First-principles data

Formula & Case & Method & Remark & Initial-state C 1s core-level shift (CLS) in binding energy vs. pristine bulk, mean over 2 atoms 2.4 Å from the defect centre [eV] & Initial-state C 1s BE shift vs. pristine bulk (one atom, 2.5 Å from defect center) [eV] & Mean Si 2p BE shift vs. defect-free bulk in the initial-state approximation (2 atoms 2.7 Å from the defect centre, lower-valued of 2 groups at this distance) [eV] & Initial-state chemical shift of the silicon 2p binding energy, referenced to the perfect lattice, for the atom with the higher value of 2 distinct kinds lying 2.7 Å from the centre of the defect [eV] & Initial-state Si 2p core-level shift (CLS) in binding energy vs. pristine bulk, mean over 2 atoms 3.2 Å from the defect centre [eV] & Initial-state Si 2p core-level shift (CLS) in binding energy vs. pristine bulk, mean over 2 atoms 3.6 Å from the defect centre [eV] \\
\hline
4H-SiC & Ga–P defect pair (GaSi–PC), 4H, q = 0, sites: C (4 Si at 1.89 Å) and Si (4 C at 1.89–1.90 Å) & r²SCAN & such values missed their lab check & -0.42 & -0.38 & 0.00 & 0.06 & -0.11 & -0.17 \\